Computed values

[DFT-PBEsol] GaGeInTe3 (I4mm), +2% biaxial strain in the (100) plane, other dimensions held: total energy per atom referenced to zero strain = 5.624 meV/atom, mean in-plane stress σ_∥ (positive = tensile) = 1.647 GPa
[DFT-r2SCAN] Ba2Cu2SSeTe (Cm), +2% biaxial strain in the (001) plane: total energy per atom referenced to zero strain = 4.137 meV/atom, mean in-plane stress σ_∥ (positive = tensile) = 1.215 GPa